First-principles data

Compound & System & Method & Remark & Result \\
\hline
O dangling bond (backed by one Si) with added OH near the interface of SiO2 on Si0.75Ge0.25(001) strained to Si & 5.4 Å into the amorphous SiO2 from interface 1 & HSE & one site in one model; the site was built around H, so may be tight; a lower structure may be missing; not checked against measurements & ΔE$_{pass}$ vs. O$_{2}$ and H$_{2}$ molecules, Fermi level at the Si$_{0.75}$Ge$_{0.25}$ midgap (exothermic < 0) -0.91 eV; energy of passivation by H$_{2}$O with release of 1/2 H$_{2}$ (exothermic if negative), Fermi level at mid-gap of Si$_{0.75}$Ge$_{0.25}$ 1.71 eV \\
Si dangling bond backed by Si_2O, with added OH, in the interface region of HfSiO$_{4}$ on a Si(001) substrate & 0.6 Å into the Si from interface 2, the lower (001) face of Si against HfSiO4 & HSE & one site in one model; the site was built around H, so may be tight; a lower structure may be missing; not checked against measurements & ΔE of passivation with O$_{2}$ and H$_{2}$ molecular references at E$_{F}$ = E$_{midgap}$(Si), negative = exothermic -4.46 eV; reaction energy for passivation by H$_{2}$O with release of 1/2 H$_{2}$ (E$_{F}$ at Si mid-gap, negative = exothermic) -1.85 eV \\
a Si dangling bond (backed by three O) with added OH near the interface of SiO2 on Si0.5Ge0.5(001) strained to Si & 3.2 Å into the amorphous SiO2 from interface 2 & r²SCAN & one site in one model; the site was built around H, so may be tight; a lower structure may be missing; not checked against measurements & ΔE$_{pass}$ vs. O$_{2}$ and H$_{2}$ molecules, Fermi level at the Si$_{0.5}$Ge$_{0.5}$ midgap (exothermic < 0) -5.45 eV; energy of passivation by H$_{2}$O with release of 1/2 H$_{2}$ (exothermic if negative), Fermi level at mid-gap of Si$_{0.5}$Ge$_{0.5}$ -2.97 eV \\
Ge_3≡Ge• + OH near the GeO$_{2}$/Ge(001) interface & 0.8 Å into the Ge from interface 1 & HSE & one site in one model; the site was built around H, so may be tight; a lower structure may be missing; not checked against measurements & ΔE of passivation with O$_{2}$ and H$_{2}$ molecular references at E$_{F}$ = E$_{midgap}$(Ge), negative = exothermic -2.77 eV; reaction energy for passivation by H$_{2}$O with release of 1/2 H$_{2}$ (E$_{F}$ at Ge mid-gap, negative = exothermic) -0.16 eV \\
Si dangling bond (backed by two O and one Si) with added OH near the interface of SiO2 on Si(001) (model 2) & 0.9 Å into the amorphous SiO2 from interface 1 & r²SCAN & one site in one model; the defect moves or rebonds away from this site; the site was built around H, so may be tight; a lower structure may be missing; not checked against measurements & ΔE of passivation with O$_{2}$ and H$_{2}$ molecular references at E$_{F}$ = E$_{midgap}$(Si), negative = exothermic -3.88 eV; reaction energy for passivation by H$_{2}$O with release of 1/2 H$_{2}$ (E$_{F}$ at Si mid-gap, negative = exothermic) -1.40 eV \\